Computed values

Formula	Space group	System	Method	Remark	Result
GeMoO2	R-3m	-	r2SCAN+rVV10	-	mass per unit volume 7.17 g/cm3; formation energy with respect to competing phases 280 meV per atom; atomization energy per atom 5.28 eV per atom; electronic DOS g(EF) 0.31 per eV per atom
W2Co21B6	Fm-3m	-	r2SCAN meta-GGA	-	shear modulus μ 118 GPa; elastic modulus 305 GPa
Al3CoY3	Imm2	-	r2SCAN meta-GGA	-	largest site-resolved magnetic moment 1.51 Bohr magnetons; net magnetization 0.05 T; absolute spin polarisation at the Fermi level 9 %; FM stabilisation energy against the most favourable competing order 18 meV per magnetic atom
HfP2Ti2Zr	I4mm	-	r2SCAN meta-GGA	-	net magnetization 0.0 Bohr magnetons per atom
C2Ta3 (010)	Immm	slab: large	RPBE	-	adsorption energy of CO calculated with the RPBE functional -3.68 eV
Cu3Fe2MgO8	C2/m	-	r2SCAN+U	-	mass per unit volume 5.28 g/cm3; formation energy with respect to competing phases 55 meV per atom; electronic DOS g(EF) 0.06 per eV per atom
In6Sr	P4/nbm	-	r2SCAN+rVV10	with most of the surface rearranged	crystal elongation from the Wulff construction 1.16; flatness of the Wulff construction 1; area fraction of the dominant facet family in the Wulff shape 37 %; area-weighted mean surface energy from the Wulff construction 0.694 J/m2; formation energy of a 5 nm nanoparticle -0.146 eV per atom; equilibrium morphology sphericity 0.97
Cd2HgMg2Se5	I-4m2	-	r2SCAN+rVV10	-	volume 28 Å^3/atom
WMo3Se8	P-6m2	As on Se's site	a hydrogen-like model (on r2SCAN+rVV10's band mass)	a hydrogen-like estimate	ionization energy of the deepest defect level, measured from the nearer band edge 0.09 eV; dopant acceptor ionisation energy from the valence-band edge 0.09 eV
PtRaSi3 (103)	I4mm	-	r2SCAN meta-GGA	-	γ_surf 0.7 J/m2
Co6Pd5	P-1	-	r2SCAN meta-GGA	-	crystal elongation from the Wulff construction 1.057; flatness of the Wulff construction 1.04; area fraction of the dominant facet family in the Wulff shape 15 %; area-weighted mean surface energy from the Wulff construction 1.90 J/m2; formation energy of a 5 nm nanoparticle 0.251 eV per atom
Ca2P3Pd6 (11-20)	P-62m	-	r2SCAN meta-GGA	-	γ_surf 1.1 J/m2